DFT results

## Hf4ZrMn5 (space group P4/mmm)
PET-OMat-S (machine-learned potential) results
volume: 16 Å³ per atom

## hexagonal calcium zinc germanide CaZnGe (space group P6₃/mmc, #194)
WC results
volume: 21 Å³ per atom

## orthorhombic strontium copper indium sulfide SrCu₃InS₄ (space group Ama2, #40)
PET-OMat-S (machine-learned potential) results
volume: 21 Å³ per atom

## rhodplumsite (Pb₂Rh₃S₂), -0.8% biaxial strain in the (0001) plane
optB88-vdW results
volume: 20 Å³ per atom